DFT results

SrPb2Br6 (No. 166) | r2SCAN+rVV10 | heat of formation: -1.46 eV per atom
CsFe2Cl6 (No. 5) | r2SCAN+U+rVV10 | heat of formation: -1.34 eV per atom
Cu2RhIn (P4/mmm) | r²SCAN | heat of formation: -0.19 eV per atom
VRh4Ga3 (No. 123) | r²SCAN | heat of formation: -0.67 eV per atom
C11H14AuCl4NOS (No. 2) | r2SCAN+rVV10 | heat of formation: -0.23 eV per atom
Sc3Se (No. 82) | r²SCAN | heat of formation: -0.83 eV per atom
KRh(SeO4)2 (No. 148) | r²SCAN | heat of formation: -0.96 eV per atom
Rb2LiAlH6 (No. 164) | r²SCAN | heat of formation: -0.36 eV per atom
YAgO (No. 129) | r²SCAN | heat of formation: -2.19 eV per atom
NaAs4O6Br (Pnma) | r2SCAN+rVV10 | heat of formation: -1.40 eV per atom
Ba5AuZn4 (No. 123) | r²SCAN | heat of formation: -0.28 eV per atom
Y2PdSi3 (P6/mmm) | r²SCAN | heat of formation: -0.96 eV per atom
Mg4IrIn (No. 15) | r²SCAN | heat of formation: -0.22 eV per atom
LiAgS (Fddd) | r²SCAN | heat of formation: -0.82 eV per atom
LiEuNiF6 (No. 163) | r2SCAN+U | heat of formation: -3.22 eV per atom
Ba2Co2As2N (No. 2) | r²SCAN | heat of formation: -0.74 eV per atom